- O₃Sr₂Zn (Immm): LDA (remark: doubtful: it includes the strain energy of another functional's geometry) formation energy -2.48 eV per atom
- PtAuSn4 (P4/mmm): r²SCAN+SOC formation energy -0.22 eV per atom
- FTeY (Cmcm): PET-MAD-S 1.6 (machine-learned potential) formation energy -2.96 eV per atom
- BLuS₃ (C2/m): PBEsol formation energy -1.14 eV per atom
- Ta₂VW (P4/mmm): rMS-RPBEl formation energy -0.04 eV per atom
- AlMg₂Y₃ (P4/mmm): SCAN (remark: doubtful: it includes the strain energy of another functional's geometry) formation energy -0.25 eV per atom
- ordered Cd₃BeSe₂.₅Te₁.₅ (P3m1): PET-OMat-S+D3(BJ) (machine-learned potential) formation energy -0.42 eV per atom
- β-cristobalite aluminum phosphate: OFR2 formation energy -2.56 eV per atom; vs experiment: AlPO4 (hexagonal, P3121): formation enthalpy = -1734 kJ/mol (298.15 K)
- ordered Mg₀.₅Zn₀.₅O (P4/mmm): RPA@r²SCAN formation energy -2.35 eV per atom
- AlMnNiTi (F-43m): r2SCAN formation energy -0.40 eV per atom
- BaSnF6 (Fm-3m): PBEsol formation energy -3.08 eV per atom
- Ba₆GeO₈ (Fm-3m): r2SCAN (remark: doubtful: two programs disagree under PBEsol) formation energy -2.56 eV per atom
- Au₂CNV₄ (P-3m1): r2SCAN formation energy -0.61 eV per atom
- Lu3ScS3O4 (Amm2): rev-vdW-DF2 (remark: doubtful: it includes the strain energy of another functional's geometry) formation energy -3.01 eV per atom
- Hf2TiN (Cmmm): OFR2 formation energy -0.94 eV per atom
- C₄Si₃Ti (P-4m2): LDA (remark: doubtful: it includes the strain energy of another functional's geometry) formation energy -0.12 eV per atom